First-principles data

formula, case, method, remark, total electron-impact ionization cross section at 10 eV [Å²], total electron-impact ionization cross section at 12 eV [Å²], total electron-impact ionization cross section at 15 eV [Å²], total electron-impact ionization cross section at 20 eV [Å²], total electron-impact ionization cross section at 30 eV [Å²], total electron-impact ionization cross section at 50 eV [Å²]
gaseous GeCl2(PH3), name: dichloro(phosphine)germanium, binary-encounter-Bethe (BEB) theory on Hartree-Fock orbitals with an ωB97M-V threshold, not checked against measurements, 0.163, 0.741, 2.76, 6.37, 11.0, 14.2
gaseous PtH, name: platinum monohydride, binary-encounter-Bethe (BEB) theory on Hartree-Fock orbitals with an ωB97M-V threshold, not checked against measurements; its ionization threshold is unsure; Hartree-Fock's electronic state may differ from DFT's, 0.0703, 0.592, 1.79, 3.54, 5.59, 7.02